Calculated properties

scheelite-type BaWO4 (I41/a) by PBE+D3 (remark: the highest of several in any direction) → longitudinal optical phonon frequency at the Γ point 876 cm-1